monoclinic Cs2TaNiS4 (space group C2/c, no. 15); r2SCAN+rVV10; formation energy -1.27 eV/atom
tetragonal ScZr3Sb2 (space group I4mm, no. 107); r²SCAN; elongation of the equilibrium shape 1; flatness of the equilibrium shape 1.16; mean surface energy of the equilibrium shape 1.27 J/m²; formation energy of a 5 nm particle -0.555 eV per atom; sphericity of the equilibrium shape 0.92
CaB2O4 (space group Pbcn); r²SCAN; formation energy -2.91 eV/atom [measured: formation enthalpy = -2031 kJ/mol, or -3.0071 eV/atom (298 K)]
AgBiOTe (space group P4/nmm); G₀W₀@r2SCAN; calculated band gap by G0W0 0.64 eV
orthorhombic Gd3GaO6 (space group Cmc2_1, no. 36); r2SCAN+rVV10, with faces that a learned potential relaxed and DFT didn't; formation energy of a 5 nm particle, from slabs that a learned potential relaxed and DFT didn't -3.258 eV per atom
ScCuGe (space group Pnma); r²SCAN; formation energy -0.69 eV/atom
tetragonal Ca2TiO4 (space group I4/mmm, no. 139); an optimally tuned hybrid; calculated band gap 3.97 eV
Tl2PbBi (space group P4/mmm); r²SCAN; magnetic moment 0.00 μB/atom
(101) tetragonal Hf3Tl surface (space group I4/mmm, no. 139); r²SCAN; surface energy 1.88 J/m2
Cu2InAlS4 (space group I-42m); r²SCAN; calculated band gap 0.89 eV
(210) orthorhombic MnPd2 surface (space group Pnma, no. 62); RPBE; adsorption energy of whole O2 in RPBE -0.82 eV
Sb4SiSe8 (space group F-43m); r2SCAN+rVV10; formation energy -0.30 eV/atom